DFT results

| formula | space group | case | method | remark | enthalpy of formation [eV per atom] | lab value |
|---|---|---|---|---|---|---|
| intermetallic LaNi2In | Pmma | - | MS-PBEl | doubtful: it includes the strain energy of another functional's geometry | -0.42 | - |
| Co6Cu3AlIn2 | C2/m | - | hybrid DFT (HSE06) | doubtful: it includes the strain energy of another functional's geometry | -0.03 | - |
| BaAsO3 | Fm-3m | - | vdW-DF2 | - | -2.10 | - |
| strontium barium arsenide SrBaAs | I4/mmm | - | PET-OMat-S (machine-learned potential) | - | -0.80 | - |
| TaNTe | P4/nmm | - | HSE06+D3(BJ) | doubtful: it includes the strain energy of another functional's geometry | -0.65 | - |
| gadolinium platinum silicide GdPtSi | I4_1md | - | DFT (PBEsol) | - | -1.18 | - |
| intermetallic MgZnLa2In2 | Immm | - | DFT (PBEsol) | - | -0.35 | - |
| PtPd2Te3Se3 | P3m1 | - | MACE-MPA-0 (machine-learned potential) | - | -0.35 | - |
| Ti2Co8Zn3InGa2 | I4/mmm | - | DFT-LDA | doubtful: it includes the strain energy of another functional's geometry | -0.30 | - |
| MgZnS2 | Cc | - | DFT (PBEsol) | - | -1.10 | - |
| TiW2CrN4 | P3m1 | P3m1 order with 4% unlike pairs | DFT (PBEsol) | - | -0.77 | - |
| potassium sodium lithium antimonide K8NaLi3Sb4 | Imm2 | - | TPSS | doubtful: it includes the strain energy of another functional's geometry | -0.48 | - |
| Si2SO3 | Cc | P1 site ordering, fraction of unlike pairs = 54% | DFT (r2SCAN) | - | -2.43 | - |
| Ba2AgLiTe2F2 | P-4m2 | - | DFT (r2SCAN) | - | -2.42 | - |
| gold bismuth sulfide Au3BiS4 | C2/m | - | MS-B86bl | doubtful: it includes the strain energy of another functional's geometry | 0.09 | - |
| intermetallic NbMo4Co | F-43m | - | GAM | not the ground state; doubtful | 0.50 | - |
| dinickel silicide | Fm-3m | - | DFT (PBEsol) | - | -0.41 | Ni2Si (anti-PbCl2 type, low-temperature form, Pnma): formation enthalpy = -132 kJ/mol (298 K) |
| sodium silver gallium sulfide NaAgGa2S4 | I-42m | - | DFT (PBEsol) | - | -0.70 | - |
| Sr2GeS3 | C2/c | - | optB88-vdW | doubtful: it includes the strain energy of another functional's geometry | -1.72 | - |
| barium gold nitride BaAuN | C2/c | - | PBEsol+D3(BJ) | doubtful: it includes the strain energy of another functional's geometry | -0.34 | - |
| vanadium bismuth oxide VBiO3 | Pnma | - | PBE+U | - | -2.08 | - |
| sodium nickel sulfide Na2NiS2 | Ibam | - | DFT (PBEsol) | not the ground state | -0.75 | - |
| Hf2Sn2S5Se3 | P3m1 | - | DFT (r2SCAN) | doubtful: it includes the strain energy of another functional's geometry | -1.09 | - |
| C4Cl3CoO4Pb | R3 | - | r2SCAN+rVV10 | - | -0.79 | - |